Simulation summary

Task: estimate the HSE06 hybrid DFT result for a Ga substitutional on Zn (6-fold site) in rhombohedral Nb6Zn7 [R-3m, rhombohedral] (1 in 28).
Answer: substitution energy -0.71 eV

Q: What does DFT (PBEsol) give for a Zn substitutional on Rh in tetragonal MnFeRh4Al2 [P4/mmm, tetragonal] (1 in 16)?
A: The DOS within ~0.4 eV of EF is 0.572 states/eV per atom, the spin polarization near EF is -35.92 %, the total spin magnetic moment of the cell is 34.2 μB and the maximum local spin moment is 3.634 μB.

Task: estimate the r2SCAN meta-GGA result for the monoclinic Sr3Au2Ga4(010) surface [C2/m, monoclinic] (9.0 Å film).
Answer: mean nearest-neighbour (NN) spacing 2.775 Å, separation of the film's two opposite outermost atomic planes 7.085 Å and minimum atomic pair distance r_min 2.527 Å

Task: estimate the r2SCAN meta-GGA result for rhombohedral PdCuO2 [R-3m, rhombohedral].
Answer: a 2.928 Å, length of lattice vector c 17.92 Å, crystal density 7.563 g/cc, mean nearest-neighbour (NN) spacing 1.960 Å and average distance from Pd to its 2 nearest neighbors 1.953 Å

Q: What does r2SCAN meta-GGA give for the rhombohedral CoNiCu2(11-20) surface [R-3m, rhombohedral] (4.9 Å film)?
A: The net magnetization is 0.61 μB per atom.

Q: What does r2SCAN meta-GGA give for the (11-20) surface of Sr3Ni3Ga4 [R3m] (20.5 Å film)?
A: The mean nearest-neighbour (NN) spacing is 2.575 Å, the separation of the film's two opposite outermost atomic planes is 19.68 Å and the minimum atomic pair distance r_min is 2.287 Å.

Q: What does r2SCAN+D3(BJ) give for a neutral Mg vacancy in tetragonal MgIr2O6 [P4_2/mnm, tetragonal] (36-atom cell, from the pure elements)?
A: The energy of formation is 7.56 eV.

Q: What does MS1 give for a neutral Pd vacancy (site 1 of 4) in tetragonal Sc2HfPd9 [P4/mmm, tetragonal] (24-atom cell, from the pure elements) (remark: doubtful: it includes the strain energy of another functional's geometry)?
A: The energy of formation is 2.25 eV.

Q: What does DFT (PBEsol) give for an Au substitutional on Pd in cubic SrPd4In [F-43m, cubic] (1 in 16)?
A: The substitution energy is -0.16 eV.

Q: What does HSE12s give for neutral Al on the In site in tetragonal Mg9In2Al [P4/mmm, tetragonal] (48-atom cell)?
A: The DOS within ~0.4 eV of EF is 0.360 states/eV per atom.

Q: What does r2SCAN+D3(BJ)+SOC give for a Sb substitutional on Te (3-fold site) in orthorhombic BaYAgTe3 [Cmcm, orthorhombic] (1 in 18) (remark: doubtful: it includes the strain energy of another functional's geometry)?
A: The substitution energy is 1.86 eV.

Task: estimate the HSE06 hybrid DFT result for the (110) surface of Pd4Cu [I4/mmm] (5.8 Å film).
Answer: electron work function 4.94 eV